Simulation summary

Si(001)-2×1 surface without adsorbates, band of the scissor of NH2 bonded to Si (one mode per cell) at the reacting site after the step NH3(g) → NH2* + H* (at the two atoms of one dimer (bare Si and bare Si)), A_cell = 2.4 nm² | r2SCAN+rVV10 (remark: the product may have lower forms) | harmonic vibrational frequency: 1554 cm⁻¹ | vibrational wavenumber in the harmonic approximation with hydrogen exchanged for deuterium: 1162 cm⁻¹
β-Si3N4(0001) with NH2 and NH coverages of 6.0 and 6.0 nm⁻², band of the symmetric N-H stretch of weakly hydrogen-bonded NH2 bonded to Si (one mode per cell) at the reacting site after the step N-H* + SiMe3Cl → N-SiMe2Cl* + CH4, A_cell = 1.5 nm² | r2SCAN+rVV10 (remark: such values missed their lab check in r2SCAN+rVV10; the product may have lower forms) | harmonic vibrational frequency: 3491 cm⁻¹ | vibrational wavenumber in the harmonic approximation with hydrogen exchanged for deuterium: 2523 cm⁻¹
α-quartz silica, C on the O site adjacent to interstitial H, charge -1, C1 symmetry, local vibrational mode: the highest of 2, mainly a stretch of C-H | HSE06 at r2SCAN's lattice | harmonic frequency: 3218 cm⁻¹
hydroxylated α-Al2O3(0001) surface with 15.3 bridging OH groups per nm², band of the bend of CH bonded to two C (mixed with the bend of OH bonded to two Al and Hf; the 5th highest in wavenumber of 7 such; one mode per cell) at the reacting site after the step O-H* + Hf(MeCp)2Me(OMe) → O-Hf(MeCp)2(OMe)* + CH4, A_cell = 1.4 nm² | rev-vdW-DF2 (remark: such values missed their lab check in r2SCAN+rVV10; the product may have lower forms) | harmonic vibrational frequency: 859 cm⁻¹
AlN(10-10), with one NH2 on each top Al and one H on each top N, band of the symmetric N-H stretch of NH2 bonded to Al and Hf (one mode per cell) at the reacting site after the step N-H* + HfCl4 → N-HfCl3* + HCl, 0.9 nm² cell | r2SCAN+rVV10 (remark: noisy force constants; the product may have lower forms) | harmonic vibrational frequency: 3398 cm⁻¹ | band position with Morse anharmonic correction: 3238 cm⁻¹ | vibrational wavenumber in the harmonic approximation with hydrogen exchanged for deuterium: 2458 cm⁻¹
monoclinic HfO2 (space group P21/c), C on O's site next to W on Hf's site, charge -1, at a 4-fold site of O, C1 symmetry, local vibrational mode: the only one, mainly a stretch of W-C | HSE06 at r2SCAN's lattice (remark: its lab check passed, but had no case like this) | harmonic frequency: 1000 cm⁻¹